Crystal; Space group; Case; Theory; Remark; Result
clean GaN(112̄0) surface; -; "reaction SiH2Cl2(g) → SiH2Cl* + Cl* (dissociative adsorption; SiH2Cl goes to the N atom and Cl to the Ga atom) at two bonded surface atoms (bare Ga and bare N), simulation cell of area 1.14 nm²"; rev-vdW-DF2//r²SCAN+rVV10; not checked against measurements; "energy change on reactant adsorption (adsorbed minus separated) -0.98 eV; reaction energy relative to the separated reactants -2.18 eV"
a-InGaZnO (In:Ga:Zn = 1:3:2); -; "Ga atom (neighbours O at 1.80, 1.87 and 1.92 Å; nearest metal Ga at 2.95 Å; 1.87 Å from the defect) with the most spin in its sphere at an O vacancy (charge +1; the missing O was bonded to 1 In, 1 Ga and 1 Zn; nearest metals Zn at 1.7 Å, Ga at 1.9 Å, In at 2.6 Å, Ga at 3.0 Å and Ga at 3.0 Å)"; r²SCAN; "a learned potential made the glass; this form is never the stable one in HSE06"; "s-projected atomic spin population (PAW sphere) 0.088 electrons; p-projected spin density integrated over the atomic PAW sphere 0.099 electrons; net spin of d character in the atom's projector augmented-wave sphere 0.009 electrons"
acid dissociation [MoO₂F(OH)(H₂O)₂] ⇌ [MoO₃F(H₂O)]⁻ + H₂O + H⁺ in aqueous solution; -; -; PBE0-D3(BJ)/SMD//B3LYP-D4 with no outer waters and a literature proton hydration energy; "the same calculation in ωB97M-V/SMD missed its lab check; the method's mean absolute error on like measurements is 4.1 log units"; acid dissociation exponent at 25 °C 1.2
bare Ru(0001) vs. a-SiO₂ (4.1 OH/nm²); -; "initial uptake of tricarbonyl(1,3-cyclohexadiene)ruthenium after the inhibitor (dimethylamino)trimethylsilane (100 Pa; a full layer wherever it stays), precursor pressure of 10 Pa"; transition-state theory on rev-vdW-DF2//r²SCAN+rVV10 (no better than guessing on published processes); "this method missed its lab check on sticking probabilities; first steps on ideal surfaces, not a film's selectivity; one patch of a glass that a learned potential made; the limits are for a further step that takes 1 s or no time; the slab has a lower form; this approach missed its lab check on selectivity; uptake on Ru(0001) is rough; uptake on SiO2 is rough"; "lower limit of the common logarithm of the Ru(0001)-to-SiO₂ uptake-rate ratio at 150 °C 22.5; lower limit of the common logarithm of the Ru(0001)-to-SiO₂ uptake-rate ratio at 250 °C 17.8; orders of magnitude by which uptake on Ru(0001) is faster than on SiO₂ at 150 °C, upper limit 53.6; orders of magnitude by which uptake on Ru(0001) is faster than on SiO₂ at 250 °C, upper limit 43.3"
breaking of the Sc-O bond in a cluster model of Sc₂O₃, Sc(OH)₂(H₂O)-OSc(OH)₂(H₂O), by aqueous H₂O₂ along a pathway that preserves the latter's O-O bond; -; extra explicit waters: 3, etchant: 1 M, path: new group binds to the metal first; r²SCAN-D4/SMD//B3LYP-D4; "this method missed its lab check; includes the metal's uptake of water; the metal may hold too few waters; forms with a further bridge, which can be much lower, were left out"; "Gibbs energy change ΔG for forming the prereaction complex from the separated reactants at 25 °C -65.5 kJ mol⁻¹; G(TS1) − G(separated reactants) for Sc–O formation at 25 °C -45.4 kJ mol⁻¹; ΔG of the first intermediate (bond unbroken, new non-aqua ligand on the metal) vs. separated reactants at 25 °C -68.7 kJ mol⁻¹; Gibbs energy ΔG of transition state 2 (transfer of hydrogen) relative to the infinitely separated reactants at 25 °C -66.7 kJ mol⁻¹; relative free energy of the bond-intact second intermediate bearing a new non-aqua ligand on the metal (25 °C, sum of isolated reactants set to zero) -88.7 kJ mol⁻¹; G_rel of the 3rd TS (Sc-O bond-breaking step, T = 25 °C, zero at isolated reactants) -49.9 kJ mol⁻¹"
w-AlN with a 180° domain wall on (213̄0); -; stepped IDB* (a kink each 2½ cells), propagating through movement of those kinks, under +2% c-plane biaxial strain; GGA-PBEsol; not checked against measurements; "γDW 257.5 mJ/m²; areal energy barrier for rigid domain-wall motion by one step 145.8 mJ/m²; difference in polarization between the domains on either side of the wall 247.8 μC cm⁻²"
formation of cyclo[CH₂CH₂CH₂CH₂CHCH]* and H* from cyclo[CH₂CH₂CH₂CH₂CH₂CH]* on the Rh(211) facet; -; -; harmonic transition-state theory on RPBE//rev-vdW-DF2; -; "decadic logarithm of the forward rate coefficient in s⁻¹ at 200 °C 10.6; decadic logarithm of the forward rate coefficient in s⁻¹ at 300 °C 11.1; decadic logarithm of the forward rate coefficient in s⁻¹ at 400 °C 11.4; log10 of the reverse rate coefficient in s⁻¹ per surface site at 300 °C, for unit coverages of the reacting species 6.5"
gas-phase dissociative electron attachment e⁻ + B(CH2SiMe3)Cl2 → B(CH2SiMe3)Cl⁻ + Cl; -; -; ωB97M-V//ωB97X-D3(BJ); not checked against measurements; thermochemical reaction threshold ΔE(0 K) 4.57 eV
solid Fe(C5H4Me)2; -; 4 formula units per primitive cell of the P21/c molecular crystal; r²SCAN+rVV10//rev-vdW-DF2; the same calculation in rev-vdW-DF2 missed its lab check on differences between like compounds; "static sublimation energy without vibrational contributions 96.8 kJ mol⁻¹; enthalpy of sublimation at 298 K, estimated as the static sublimation energy minus 2RT 91.9 kJ mol⁻¹"
t-zirconia; -; substitutional Cd impurity at the Zr site (CdZr); HSE; this charge state isn't settled; "d_min(Cd–O), q = +2 2.23 Å; Cd dopant offset from the lattice site at q = +2 0.04 Å; d_min(Cd–O), q = 0 2.21 Å; Cd dopant offset from the lattice site at q = 0 0.04 Å; d_min(Cd–O), q = -2 2.22 Å; Cd dopant offset from the lattice site at q = -2 0.00 Å"
tantalum; Im3̄m; randomly distributed N interstitials, concentration of 6.0 per 100 host sites; GGA-PBEsol; -; g(EF), electronic density of states per atom at the Fermi level 1.0 states/(eV atom)
amorphous In-Ga-O with In:Ga = 1:2; -; Ga atom (bonded to 5 O at 1.89 to 2.00 Å), defect-free, melt-quenched sample 1; r²SCAN; "such values missed their lab check; a learned potential made the glass"; "⁷¹Ga C_Q 20.1 MHz; electric field gradient asymmetry parameter 0.17"
α-cristobalite SiO2(101) with 4.9 Si-H per nm²; -; etch step (*O)3SiH + HF(g) + H2O(g) → (*O)3SiF + H2(g) + H2O(g) (HF replacing H, with H2O as the proton's relay), in-plane cell area of 1.63 nm²; rev-vdW-DF2//r²SCAN+rVV10; not checked against measurements; "E_coads (both molecules before reaction, negative when bound) -0.76 eV; ΔE (separated reactants → separated products) -1.37 eV; energy of the adsorbed products relative to the separated reactants -1.59 eV; combined desorption energy of the two volatile products 0.22 eV"
amorphous WO3 with 4.1 OH per nm² (a model of tungsten's native oxide); -; "reaction O-H* + Hf(NMe2)4 → O-Hf(NMe2)3* + HNMe2 (Hf(NMe2)4 = tetrakis(dimethylamido)hafnium) at a full inhibitor layer of acetic acid (bound by AcOH + OH* → C2H3O2* + H2O; 3.4 per nm²), 1.46 nm² cell, gas at 10 Pa"; transition-state theory on optB88-vdW//r²SCAN+rVV10; "not checked against measurements; from a constrained structure, not a true saddle; may be too low, as electrons probably enter the slab's coarsely sampled conduction band; one patch of a glass that a learned potential made; the true top may be higher; with estimated vibrations"; "log10 of the net rate per site in s⁻¹ at 150 °C, ignoring competing reactions 4.1; log10 of the net rate per site in s⁻¹ at 250 °C, ignoring competing reactions 3.3; log10 of the net rate per site in s⁻¹ at 350 °C, ignoring competing reactions 2.0"
rock salt-type AlN:Zn,Zr (4.17% Zn, 4.17% Zr, relative to all cations); -; 0 GPa, Al₄₄Zn₂Zr₂N₄₈ quasirandom supercell, single configuration; r²SCAN+rVV10; not checked against measurements; unit-cell dimension a 4.082 Å
interstitial H near the interface of SiO2 on the polar faces of GaN; -; 0.1 Å into the amorphous SiO2 from interface 2, the N face, (000-1), of GaN against SiO2, bonded to 1 N at charge +1, bonded to 1 Si at charge -1, Fermi level at the VBM of GaN, against H2 molecules; HISS; "one site in one model; the H stays a proton, with its electrons on the stack's own atoms; not checked against measurements"; ΔEf, charge state 0 1.28 eV
InGaZnO₄ (amorphous, bare surface); -; "Cl atom (bonded to Si; Cl-Si 2.08 Å) of intact adsorbed SiCl4, adsorbed at a surface density of 0.86 × 10¹⁴ per cm²"; r²SCAN ΔSCF on r²SCAN+rVV10 geometries; "its lab check passed, but had no case like this; one small patch, and a learned potential made the glass; at best metastable, as a reacted form is lower"; Cl 2p3/2 XPS binding energy referred to the vacuum level of the surface before adsorption and calibrated to a single measured peak 204.72 eV
gaseous Nb(SH)4⁻; -; triplet, anion of: tetrakis(sulfanyl)niobium; B2GP-PLYP-D3(BJ)//ωB97X-D3(BJ); "the singlet is spin-contaminated, so the true gap may differ much; a ground state's spin is unsure"; electronic energy difference (singlet minus triplet) 0.00 eV
gas-phase dissociative electron attachment e⁻ + TeH(SiMe3) → TeH⁻ + SiMe3; -; -; B2GP-PLYP-D3(BJ)//ωB97X-D3(BJ); not checked against measurements; thermochemical reaction threshold ΔE(0 K) 0.99 eV
gas-phase reaction W(NEt2)6 + H2O → W(NEt2)5(OH) + HNEt2; -; -; PBE0-D3(BJ); "not checked against measurements; the barrier from the reactants' complex may be much higher"; "apparent enthalpy barrier of the single step at 298 K, relative to infinitely separated reactants 229.8 kJ mol⁻¹; entropic term ΔS‡ of the one-step barrier at 298 K and 1 bar, measured from separated reactants -176 J/(mol K)"
lone ruthenium adatom on a pseudomorphic Pd monolayer film on Mo(110); -; -; transition-state theory on PBEsol with r²SCAN+rVV10's prefactor; "not checked against measurements; the added element's arrangement is assumed; the prefactor is assumed, and may be tenfold off"; "exchange rate per path with a surface atom at 25 °C 17 s⁻¹; exchange rate per path with a surface atom at 100 °C 3100 s⁻¹; exchange rate per path with a surface atom at 250 °C 1.1e+06 s⁻¹; exchange rate per path with a surface atom at 400 °C 3.1e+07 s⁻¹"
clean Ru(0001); -; "surface Ru atom (bonded to 9 Ru, and to O of the adsorbate; level with the adsorbate-free surface's top heavy atom) beside intact adsorbed tBuCOOH, adsorbed at a surface density of 0.99 × 10¹⁴ per cm²"; RPBE ΔSCF on r²SCAN+rVV10 geometries; its lab check passed, but had no case like this; "BE(Ru 3d5/2) relative to the Fermi edge with single-line experimental calibration 279.87 eV; ΔBE(Ru 3d5/2) vs. the substrate peak -0.13 eV"
CHNH* dissociation into CH* and NH* on the Al/Ir-terminated IrAl(110) surface; -; -; rev-vdW-DF2; this method missed its lab check; forward activation barrier from the adsorbed reactant 1.29 eV
β-gallium oxide; -; Ga-site vacancy (VGa), charge +1, spin 1, on the Ga site with 4 O at a mean 1.84 Å, about C1 symmetry, nucleus: Ga with 5 O at 1.88 to 2.05 Å, part of the defect, 3.5 Å from the atom with the most spin; HSE; "a lower, rearranged state exists; the state is in doubt; the isotropic part lacks core polarization"; "⁶⁹Ga isotropic hyperfine coupling -2.98 MHz; ⁶⁹Ga anisotropic hyperfine parameter b (A∥ = a + 2b) 0.39 MHz"